Calculated properties

Crystal; Case; Method; Remark; Result
bare TiN(100); "reaction MoOF4 → MoOF3* + F* at a full inhibitor layer of acetylacetone (enol) (bound by Hacac → C5H7O2* + ½ H2; 3.4 per nm²), less one molecule per cell,, 1.78 nm² cell"; r²SCAN+rVV10; "not checked against measurements; its electronic state is in doubt"; "energy of the transition state with respect to the separated reactants -3.55 eV; transition-state energy difference between the inhibited and uninhibited surfaces (inhibited − uninhibited, each at its best site) 0.50 eV; energy change of reaction from isolated reactants to adsorbed products -5.45 eV"
a-InGaZnO4 (low density, 5.53 g/cc); "O atom (neighbours Ga at 1.90 Å (which has 3 O), Ga at 1.91 Å (4 O), Ga at 1.93 Å (4 O); 2.35 Å from the defect) at an O vacancy (charge +1; the missing O was bonded to 1 In, 1 Ga and 1 Zn; nearest metals Ga at 1.7 Å, Zn at 1.9 Å, In at 2.3 Å, Ga at 2.8 Å and Ga at 3.3 Å)"; LAK on r²SCAN geometries; "not checked against measurements; a learned potential made the glass; this form is never the stable one in HSE06"; "¹⁷O a_iso -57.8 MHz; ¹⁷O hyperfine tensor eigenvalue closest to zero -45.6 MHz; principal ¹⁷O hyperfine coupling constant of intermediate magnitude -46.1 MHz; principal ¹⁷O HFCC (largest in magnitude) -81.8 MHz"
ferroelectric Pca2_1 Hf0.5Zr0.5O2(001) film sandwiched between Mo(110) electrodes under short-circuit conditions; 8 cation planes thick, ordered alloy, bcc Mo strained to fit the film, abrupt single-domain model, polarization counted from cubic fluorite, polarized from bottom to top, with one O moved from the film's outermost layer into the electrode at the bottom interface, one per 79 Å², neutral cell, planes counted from the interface that the polarization points away from; r²SCAN+rVV10; "not checked against measurements; the moved atom left the layer that it was put in"; "average cation charge from Bader analysis in cation layer 7 2.66 e; average cation charge from Bader analysis in cation layer 8 2.27 e"
process HF + SiH(OSiH3)3 → SiHF(OSiH3)2 + SiH3(OH) in the aqueous phase; pure water as a continuum only, non-dissociated solutes at 1 mol/L; LC-ωPBE-D3(BJ)/SMD//B3LYP-D4; "checked against only a few measurements; the continuum hydrates HF too weakly"; free-energy change ΔG from reactants to products at 25 °C -22.9 kJ/mol